Calculations on an N atom (bonded to 2 C, and to Si of the surface) of intact adsorbed imidazole on amorphous SiO2 surface at a coverage of 4.1 F atoms per nm² (coverage 0.69 per nm²) with r2SCAN+rVV10 (remark: one small patch, and a learned potential made the glass; the surface is metastable, as it has a lower form) yield a d_min(N–C) of 1.33 Å, a longest N–C bond length of 1.38 Å, a d(N–Si_surf) of 1.89 Å and a Δz above the uppermost heavy atom of the adsorbate-free surface of -2.0 Å.